{"formula": "Ga3NiRu2Sc3", "sg": "P-62m", "xc": "DFT-r2SCAN", "density of states at the Fermi level [per eV per atom]": 0.69}
{"formula": "C3Cr4Sc2Zn3", "sg": "C2/c", "xc": "DFT-r2SCAN", "density of states at the Fermi level [per eV per atom]": 0.36}
{"formula": "MnP3", "sg": "Pnma", "xc": "DFT-r2SCAN", "density of states at the Fermi level [per eV per atom]": 0.40}
{"formula": "Ge4Rh2Sc3", "sg": "C2/m", "xc": "DFT-r2SCAN", "density of states at the Fermi level [per eV per atom]": 0.56}
{"formula": "BiLa12Ni6", "sg": "Im-3", "xc": "DFT-r2SCAN", "density of states at the Fermi level [per eV per atom]": 1.21}
{"formula": "AlGe8Y4", "sg": "Pmm2", "xc": "DFT-r2SCAN", "density of states at the Fermi level [per eV per atom]": 0.27}
{"formula": "Pa2NiSi3", "sg": "Pmm2", "xc": "DFT-r2SCAN", "density of states at the Fermi level [per eV per atom]": 1.05}
{"formula": "Bi3In2Sr2", "sg": "C2/m", "xc": "r2SCAN+rVV10", "density of states at the Fermi level [per eV per atom]": 0.19}
{"formula": "CrNb2Rh9", "sg": "P4/mmm", "xc": "DFT-r2SCAN", "density of states at the Fermi level [per eV per atom]": 0.69}
{"formula": "Sc3Pt5", "sg": "Cmmm", "xc": "DFT-r2SCAN", "density of states at the Fermi level [per eV per atom]": 0.45}
{"formula": "MgScZnZr", "sg": "P4mm", "xc": "DFT-r2SCAN", "density of states at the Fermi level [per eV per atom]": 0.51}
{"formula": "FeIn3Y8", "sg": "P63mc", "xc": "DFT-r2SCAN", "density of states at the Fermi level [per eV per atom]": 0.32}
{"formula": "Ti8In", "sg": "I4/mmm", "xc": "DFT-r2SCAN", "density of states at the Fermi level [per eV per atom]": 0.92}
{"formula": "ScNbPt6", "sg": "P4/mmm", "xc": "DFT-r2SCAN", "density of states at the Fermi level [per eV per atom]": 0.16}
{"formula": "Ga4Ru2Y3", "sg": "C2/m", "xc": "DFT-r2SCAN", "density of states at the Fermi level [per eV per atom]": 0.52}
{"formula": "AgBi4Te7", "sg": "P-3m1", "xc": "r2SCAN+rVV10", "density of states at the Fermi level [per eV per atom]": 0.56}
{"formula": "Cu2NbPd5", "sg": "I4/mmm", "xc": "DFT-r2SCAN", "density of states at the Fermi level [per eV per atom]": 0.28}
{"formula": "Ca2MgPd5Ga2", "sg": "P4/mbm", "xc": "DFT-r2SCAN", "density of states at the Fermi level [per eV per atom]": 0.37}
{"formula": "Cr2Hf", "sg": "P63/mmc", "xc": "DFT-r2SCAN", "density of states at the Fermi level [per eV per atom]": 0.57}
{"formula": "Y2IrZn", "sg": "Amm2", "xc": "DFT-r2SCAN", "density of states at the Fermi level [per eV per atom]": 0.67}
{"formula": "BaCaIn2Pd2", "sg": "P-3m1", "xc": "DFT-r2SCAN", "density of states at the Fermi level [per eV per atom]": 0.64}
{"formula": "IrPdSi", "sg": "Pnma", "xc": "DFT-r2SCAN", "density of states at the Fermi level [per eV per atom]": 0.53}
{"formula": "Co8Mg", "sg": "I4/mmm", "xc": "DFT-r2SCAN", "density of states at the Fermi level [per eV per atom]": 0.60}
{"formula": "La7Pt2Te2", "sg": "Imm2", "xc": "DFT-r2SCAN", "density of states at the Fermi level [per eV per atom]": 0.86}
{"formula": "Si10Y11", "sg": "I4/mmm", "xc": "DFT-r2SCAN", "density of states at the Fermi level [per eV per atom]": 0.52}
{"formula": "Ag12Al3Zn", "sg": "P4/mmm", "xc": "DFT-r2SCAN", "density of states at the Fermi level [per eV per atom]": 0.29}
{"formula": "NbPtB", "sg": "Cmcm", "xc": "DFT-r2SCAN", "density of states at the Fermi level [per eV per atom]": 0.37}
{"formula": "Ca4LaSe5", "sg": "I4/mmm", "xc": "r2SCAN+rVV10", "density of states at the Fermi level [per eV per atom]": 0.17}
{"formula": "Ag2Ge2Sm", "sg": "I4/mmm", "xc": "DFT-r2SCAN", "density of states at the Fermi level [per eV per atom]": 0.20}
{"formula": "Sc3MnIn3Ge2", "sg": "P-62m", "xc": "DFT-r2SCAN", "density of states at the Fermi level [per eV per atom]": 0.45}
{"formula": "La2Ni3Ru", "sg": "R-3m", "xc": "DFT-r2SCAN", "density of states at the Fermi level [per eV per atom]": 0.63}
{"formula": "Th3P4-type La3S4", "xc": "DFT-r2SCAN", "density of states at the Fermi level [per eV per atom]": 0.94}